At the ωB97X-D3(BJ) level, gaseous SiF3(OtBu)⁺ (doublet, cation of: (tert-butoxy)trifluorosilane) shows a largest ∠F–Si–O of 108 °.
At the ωB97X-D3(BJ) level, gaseous SiF3(O2CH) (name: trifluoro(formato)silane) shows a largest ∠F–Si–O of 156 ° and a bond angle ∠(O–Si–O) of 51 °.